When Pb4HfSnSb2O13 [Cm] is calculated with GGA-PBEsol, the average bond length from Hf to its 6 closest atoms is 2.066 Å and the average bond length from Sn to its 6 closest atoms is 2.072 Å.
When Hf2Ta2WC5 [Imm2] is calculated with GGA-PBEsol, the average bond length from Hf to its 6 closest atoms is 2.255 Å.
We ran PBE+D3(BJ) on hafnium(IV) chloride (HfCl4) [P2/c] and found that its average bond length from Hf to its 6 closest atoms is 2.484 Å.
We ran GGA-PBE on Li2HfO3 [C2/c] and found that its average bond length from Hf to its 6 closest atoms is 2.090 Å.
When WHfMoReSe8 [Pmm2] is calculated with PBE+D3(BJ), the average bond length from Hf to its 6 closest atoms is 2.626 Å.